Na5P3O10 (space group C2/c, monoclinic); r²SCAN shifted to the HSE06 gap; direct optical absorption onset E_onset at 1 μm⁻¹: 7.53 eV; calculated E_onset − Eg: 0.96 eV; direct optical absorption onset E_onset at 10 μm⁻¹: 8.43 eV; coefficient of direct absorption for 589 nm light: 0.00 per μm; ideal solar cell efficiency η (thickness L = 0.5 μm, direct absorption): 0.0 %
MgAl2Cl8 (space group C2/c, monoclinic); r²SCAN+rVV10; bulk modulus B0: 12 GPa
Sc5Sb2 (space group Cmcm, orthorhombic); r2SCAN; number of interstitial electrons per formula unit: 0.24
Hf3Co4P4 (space group Immm); r2SCAN; enthalpy of formation: -0.96 eV atom⁻¹
SrNi2Si2N (space group I4/mmm, tetragonal); r2SCAN; nearest-neighbour bond length d(Si–N): 1.73 Å; nearest-neighbour bond length d(Ni–Si): 2.27 Å; nearest-neighbour bond length d(Sr–N): 2.71 Å
Mg2NiPt (space group Cmmm, orthorhombic); r2SCAN; volume-normalized absorption cross section of a small nanosphere in water (400–700 nm): 21 μm²/μm³; volume-normalized absorption cross section of a small nanosphere in water (700–1350 nm): 4.7 μm²/μm³
Y3ScZn (space group Cmcm, orthorhombic); r2SCAN; Y 4d electron count per atom (filled states): 2.3; centre of gravity of the occupied Y 4d states with respect to the Fermi energy: -1.10 eV; Sc 3d electron count per atom (filled states): 1.7; centre of gravity of the occupied Sc 3d states with respect to the Fermi energy: -0.85 eV; Zn 3d electron count per atom (filled states): 9.9; centre of gravity of the occupied Zn 3d states with respect to the Fermi energy: -7.14 eV
Sc2Au8Zn (space group Immm, orthorhombic); r2SCAN; DOS at EF with SOC: 0.35 per eV per atom
ThCr2Ge2 (space group I4/mmm, tetragonal); r2SCAN; Th 6d electron count per atom (filled states): 2.8; centre of gravity of the occupied Th 6d states with respect to the Fermi energy: -2.91 eV; Th 5f electron count per atom (filled states): 0.5; centre of gravity of the occupied Th 5f states with respect to the Fermi energy: -1.90 eV; Cr 3d electron count per atom (filled states): 5.0; centre of gravity of the occupied Cr 3d states with respect to the Fermi energy: -2.29 eV
Ba4GeP (space group I41/amd); r2SCAN; volume: 40.3 Å³/atom
NpSb3S6 (space group P2_1/m, monoclinic); r²SCAN+rVV10; average Bader volume of Np: 19.9 Å^3; average Bader volume of Sb: 23.3 Å^3; average Bader volume of S: 26.4 Å^3
SrAm3V4O16 (space group P-4m2, tetragonal); r2SCAN; average Bader volume of Sr: 15.0 Å^3; average Bader volume of Am: 16.3 Å^3; average Bader volume of V: 7.5 Å^3; average Bader volume of O: 15.4 Å^3
Sr2GaBi4 (space group I4/mmm, tetragonal); r²SCAN+rVV10; average Bader volume of Sr: 20.6 Å^3; average Bader volume of Ga: 25.9 Å^3; average Bader volume of Bi: 40.6 Å^3
ScCo6Ge4Si2 (space group P6/mmm, hexagonal); r2SCAN; absolute value of eQV_zz/h at the cobalt nucleus: 20.2 MHz; max. NQR freq. (Co): 4.14 MHz; zz component of the Si electric-field-gradient tensor in its principal axis system: -6.62 ×10²¹ V/m²; (Vxx − Vyy)/Vzz at the Si site: 0.00
RbK2PuO5 (space group Immm, orthorhombic); r2SCAN; effective hole mass parallel to b: 5.7 m₀; effective hole mass along the crystallographic c axis: 6.7 m₀; m*h,a: 10 m₀
La2Rh4AuGe3 (space group P-4m2); r2SCAN; La 5d PDOS at EF (states/eV/La atom): 0.52; La 4f PDOS at EF (states/eV/La atom): 0.080; Rh 4d PDOS at EF (states/eV/Rh atom): 0.46; Au 5d PDOS at EF (states/eV/Au atom): 0.14; Ge 4s PDOS at EF (states/eV/Ge atom): 0.054; Ge 4p PDOS at EF (states/eV/Ge atom): 0.39
Sr2AuSi (space group Amm2, orthorhombic); r2SCAN; perceptual lightness L*: 72; CIELAB a*: -3; CIE 1976 b* coordinate: 16; CIELAB chroma: 16
HfMn6Ge6 (space group P6/mmm, hexagonal); r2SCAN (remark: metallic, and in good metals electrons carry most of the heat); κe at 300 K (Wiedemann–Franz, PBEsol): 9.5 W/(m·K); Pugh ratio (K/G): 1.43; longitudinal acoustic velocity: 5.75 km s⁻¹; transverse speed of sound: 3.46 km s⁻¹; mean sound velocity vm: 3.83 km s⁻¹; Debye temperature θD: 472 K; κ_min: 1.2 W/(m·K)
Pd8AlSi2 (space group C2/m, monoclinic); r2SCAN; shear modulus G: 39.6 GPa; tensile modulus: 110 GPa; Poisson ratio (ν): 0.39; calculated density: 9.72 g/cm3; modulus of hydrostatic compression: 167 GPa; universal anisotropy index (5G_V/GR + KV/KR − 6): 1.2
CsK2CrO4 (space group I-42m, tetragonal); r²SCAN+U; average Bader charge of Cs: 0.85 e; average Bader charge of K: 0.85 e; average Bader charge of Cr: 2.07 e; average Bader charge of O: -1.16 e
Sr2Sn(OH)8 (space group P2_1/c, monoclinic); r²SCAN+rVV10; enthalpy of formation: -1.71 eV atom⁻¹
NaScSiO4 (space group Pnma, orthorhombic); r2SCAN; nearest-neighbour bond length d(Si–O): 1.61 Å; nearest-neighbour bond length d(Sc–O): 2.05 Å; nearest-neighbour bond length d(Na–O): 2.30 Å
PrCoGe3 (space group I4mm, tetragonal); r2SCAN; zz component of the Co electric-field-gradient tensor in its principal axis system: -2.68 ×10²¹ V/m²; (Vxx − Vyy)/Vzz at the Co site: 0.00; absolute value of eQV_zz/h at the cobalt nucleus: 27.2 MHz; max. NQR freq. (Co): 5.82 MHz
BaMg30FeO32 (space group P4/mmm, tetragonal); r²SCAN+U; nearest-neighbour bond length d(Fe–O): 1.90 Å; nearest-neighbour bond length d(Mg–O): 1.90 Å; nearest-neighbour bond length d(Ba–O): 2.37 Å